[MS2] PbTaCSn (R3m, no. 160) (remark: doubtful: it includes the strain energy of another functional's geometry): formation energy from the elements = 0.36 eV per atom